First-principles data

| Formula | Space group | Case | Method | Remark | Result |
|---|---|---|---|---|---|
| low-density a-InGaZnO₄ (ρ = 5.53 g/cm³) | - | O atom (bonded to 1 In, 1 Ga and 2 Zn at 1.90 to 2.22 Å), defect-free, quenched sample 4 | r²SCAN with semicore states | such values missed their lab check; a learned potential made the glass | oxygen-17 quadrupolar coupling C_Q 3.06 MHz |
| gaseous Cu(nacnac)(NH3) | - | name: ammine(N,N'-dimethyl-2,4-pentanediiminato)copper | B2GP-PLYP-D3(BJ)//ωB97X-D3(BJ) | not checked against measurements; spin-contaminated | IP_vert 6.25 eV; adiabatic ionisation potential (AIP) 6.14 eV |
| perovskite SrTiO₃ supercell of 8 formula units with 2 Sr replaced by Y and another 1 Sr removed | - | lowest arrangement found, stress-free, space group Pmm2, pseudocubic axes a ≤ b ≤ c | r²SCAN+rVV10 | not checked against measurements; omits the quantum motion that keeps real SrTiO3 non-polar; includes local shifts around the defects | avg. Ti polar shift ∥ a 0.000 Å; average polar displacement of Ti along b 0.000 Å; average polar displacement of Ti along c 0.197 Å |
| (111)-oriented CoSi₂ with a bare surface ending in the atomic planes Si, Co, Si | - | surface Co atom (bonded to 7 Si, and to Cl of the adsorbate; 0.5 Å below the adsorbate-free surface's top heavy atom) beside reacted BCl3 (split into BCl2 (on Co and Si) and Cl (on Co and Si)), coverage 0.91 per nm² | r²SCAN+rVV10 | other products may be lower | minimum Co–Si bond length 2.31 Å; distance from Co to its farthest bonded Si neighbor 2.37 Å; d(Co–Cl_ads) 2.37 Å |
| the gas-phase reaction SeCl(NH2) → SeCl + NH2 | - | - | ωB97M(2)//PBE0-D3(BJ) | not checked against measurements | BDE at 298 K 264.8 kJ mol⁻¹ |
| SrAu₂Si₂ | I4/mmm, No. 139 | r2SCAN structure | PBEsol + Boltzmann transport with a constant mean free path | the same calculation in r2SCAN missed its lab check | weak-field ordinary Hall coefficient at 295 K with the magnetic field along the a axis 0.562 ×10⁻¹⁰ m³/C; low-field ordinary Hall coefficient RH at 295 K for B ∥ c -1.43 ×10⁻¹⁰ m³/C; ordinary RH at 295 K (low-field limit, directional average, negative if electron-like) -0.103 ×10⁻¹⁰ m³/C |
| gas-phase dissociative electron attachment e⁻ + AsPhCl2 → AsCl2 + Ph⁻ | - | - | PBE0-D3(BJ)//ωB97X-D3(BJ) | not checked against measurements | Eth (thermochemical, 0 K) 2.10 eV |
| Ta | Im-3m | C trapped at a vacancy, vacancies in equilibrium, under 1 bar each of CH4 and H2, if no compound forms | r²SCAN | not checked against measurements | common logarithm of the equilibrium C-to-host atom ratio in solid solution at 100 °C -25.1; common logarithm of the equilibrium C-to-host atom ratio in solid solution at 400 °C -11.0; common logarithm of the equilibrium C-to-host atom ratio in solid solution at 800 °C -4.2 |
| gas-phase reaction SnCl3(NEt2) → SnCl3 + NEt2 | - | - | PBE0-D3(BJ) | not checked against measurements | BDE at 298 K 231.0 kJ mol⁻¹; entropy change of the reaction at 298 K and 1 bar 190 J/(mol K) |
| single Ir adatom at a B-type step on Ir(111) with Sn in every other edge site | - | - | GGA-PBEsol | the same calculation in r2SCAN+rVV10 missed its lab check on barriers; the adatom is metastable, as it's lower once it enters or rearranges the surface; the added element's arrangement is assumed | upper-terrace diffusion barrier (hopping) 0.321 eV; diffusion barrier for hopping along the lower step edge 0.902 eV; Ea for step descent by hopping (initial state at the upper step edge) 0.992 eV; Ehrlich-Schwoebel (ES) barrier, hopping mechanism, as descent saddle minus terrace saddle 0.599 eV; step-edge exchange barrier for downward transport, referenced to the adatom at the upper edge 0.310 eV; Ehrlich–Schwoebel barrier for exchange (step-descent saddle energy minus terrace saddle energy) -0.083 eV |
| the Σ3 (552)/(112)[1-10] asymmetric tilt grain boundary in bcc Mo | - | - | r²SCAN + Landauer transport | this method missed its lab check; may not be converged | ASR (area-specific resistance) 0.875 fΩ m²; mean reflection coefficient for electrons arriving from the (552) grain 50.9 %; mean reflection coefficient for electrons arriving from the (112) grain 51.4 %; conductance per area from the Landauer formula 0.5843 ×10¹⁵ S/m² |
| beta-Si₃N₄ | P6₃/m, No. 176 | substitutional vanadium on the Si site | r²SCAN with HSE06 band edges | such peaks were too low in GaN; this method missed its lab check on levels | emission peak energy for radiative hole capture in charge state -1 2.30 eV |
| a stack of amorphous SiO2 between Ru(0001) electrodes with 1.1 more O per nm² | - | interface 2 | GGA-PBEsol | one small model of the interface; the same calculation in HSE06 failed its lab check on electron barriers | ΦB,p at the metal/oxide interface 2.99 eV |
| alpha-Al2O3 | R-3c | interstitial H next to interstitial H, charge +2, C1 symmetry, local vibrational mode: the highest of 6, mainly a stretch of O-H | PBEsol at r²SCAN's lattice | rough, as the stretch pulls hard on its neighbours | harmonic wavenumber 3002 cm^-1 |
| transition state of the gas-phase silylation Ta(N(CH3)2)5 + SiH4 → Ta(N(CH3)2)4(SiH3) + HN(CH3)2 | - | singlet path | ωB97X-D3(BJ) | - | imaginary frequency magnitude 1380 cm^-1; length of the additional Ta-H bond between the two reactants 2.06 Å; Mayer bond order of the additional Ta–H bond between the two reactants 0.21; Hirshfeld charge of the first reactant fragment 0.12 e |
| pristine TiN(100) | - | F atom (bonded to Mo; 2.7 Å above the adsorbate-free surface's top heavy atom) of intact adsorbed MoF6, coverage 0.86 per nm² | RPBE ΔSCF on r²SCAN+rVV10 geometries | not checked against measurements | chemical shift of the fluorine 1s binding energy relative to fluorine bonded to molybdenum in MoF₆ vapour, corrected by adding the work function of the adsorbate-free surface -6.90 eV |
| amorphous indium gallium zinc oxide with an atomic ratio of In:Ga:Zn = 3:1:1 | - | O atom (bonded to 1 In and 2 Ga; 3.90 Å from the defect) at an O vacancy (charge 0; the missing O was bonded to 2 In and 1 Zn; nearest metals In at 1.7 Å, Zn at 1.8 Å, In at 1.9 Å, In at 3.3 Å and Zn at 3.3 Å) | r²SCAN | such values missed their lab check; a learned potential made the glass; it may ionize in a larger cell; includes a lasting rearrangement of the glass | oxygen-17 quadrupolar coupling C_Q 3.38 MHz; asymmetry parameter of the nuclear quadrupole interaction 0.18 |
| amorphous indium gallium zinc oxide with an atomic ratio of In:Ga:Zn = 2:3:1 | - | O atom (neighbours Ga at 1.96 Å (which has 3 O), Zn at 1.97 Å (4 O), Ga at 2.03 Å (5 O), In at 2.19 Å (5 O); 2.45 Å from the defect) at an O vacancy (charge +1; the missing O was bonded to 1 In and 2 Ga; nearest metals Ga at 1.8 Å, In at 2.3 Å, Ga at 2.6 Å, Ga at 3.4 Å and Ga at 3.8 Å) | r²SCAN | not checked against measurements; a learned potential made the glass; this form is never the stable one in HSE06 | contact hyperfine parameter for O-17 -156 MHz; principal ¹⁷O hyperfine coupling constant of smallest magnitude -143 MHz; intermediate-magnitude ¹⁷O A-tensor principal component -144 MHz; largest-magnitude principal value of the ¹⁷O hyperfine tensor -182 MHz |
| amorphous SiO₂ with an areal OH density of 4.1 groups/nm² | - | reaction O-H* + O-Hf(NEtMe)3* → (O)2Hf(NEtMe)2* + HNEtMe (later ligand exchange; following O-H* + Hf(NEtMe)4 → O-Hf(NEtMe)3* + HNEtMe; the grafted Hf is bonded to one O of the surface), 1.45 nm² cell | r²SCAN+rVV10 | one patch of a glass that a learned potential made | TS distance between the H and N atoms that become bonded 1.28 Å; TS distance between the Hf and O atoms that become bonded 3.16 Å; R(O-H) in the transition-state geometry, bond broken 1.20 Å; R(Hf-N) in the transition-state geometry, bond broken 2.14 Å; lower bound on the TS imaginary frequency 569 cm^-1 |
| HfO2 | Pca21 | vacancy of O next to interstitial H, charge +1, at a 3-fold site of O, C1 symmetry, atom: the defect's H, with 3 Hf and 2 O as neighbours | r²SCAN | the H fills the vacancy | maximum eigenvalue of the atom's 3×3 on-site Hessian block (all other atoms frozen) 6.24 eV/Å²; intermediate principal value of the onsite force-constant tensor Φii (all other atoms clamped) 3.41 eV/Å²; smallest eigenvalue of the on-site force-constant matrix with all other atoms held fixed 2.33 eV/Å²; EZP(H) − EZP(D) in the harmonic approximation 55 meV |
| CH3CCH adsorbed on Ru(0001) | - | - | optB88-vdW//rev-vdW-DF2 | the same calculation in rev-vdW-DF2 missed its lab check on binding energies | adsorption free energy in the harmonic approximation at 200 °C and 10 Pa -1.66 eV; adsorption free energy in the harmonic approximation at 300 °C and 10 Pa -1.40 eV; adsorption free energy in the harmonic approximation at 400 °C and 10 Pa -1.14 eV |
| lithium–rhenium neutral-atom pair in isolation | - | lowest electronic state found, head-on collision, by centre-of-mass energy | scalar-relativistic Hartree-Fock | not checked against measurements | classical turning point at 300 eV 0.537 Å; classical turning point at 1000 eV 0.3507 Å; classical turning point at 3000 eV 0.2198 Å |
| B-doped wurtzite Al₀.₆₇Sc₀.₃₃N with B on 8.33% of cation sites | - | (0001) film at +3% biaxial strain, one quasi-random Al28Sc16B4N48 cell | DFT-LDA | not checked against measurements | ε⊥^S (static, E ⊥ c) 11.01; static relative permittivity εr along c at constant strain 21.84 |
| the gas-phase dissociative ionization e⁻ + Ir(C4H6) → Ir⁺ + 1,3-C4H6 + 2 e⁻ | - | ligand: butadiene | r²SCAN-D4//ωB97X-D3(BJ) | not checked against measurements; includes a large, rough spin-orbit shift; a ground state's spin is unsure | Eth (thermochemical, 0 K) 11.36 eV |